Calculations on Li2GaPTe in P4/mmm with revPBE+SOC yield a density of states N(E) averaged over approximately EF ± 0.2 eV of 0.239 states/eV per atom.
Calculations on AgCu2Ga in P4/mmm, No. 123 (+2% isotropic strain within the (001) plane) with DFT-LDA yield a density of states N(E) averaged over approximately EF ± 0.2 eV of 0.280 states/eV per atom and an average Fermi velocity of 10.51 10⁵ m/s.
With r2SCAN meta-GGA, we obtain for D023 ZrAl3 in I4/mmm a density of states N(E) averaged over approximately EF ± 0.2 eV of 0.249 states/eV per atom.
With vdW-DF-cx, we obtain for W3Mo2 in C2/m, No. 12 (+1.6% isotropic strain within the (001) plane) a density of states N(E) averaged over approximately EF ± 0.2 eV of 0.543 states/eV per atom.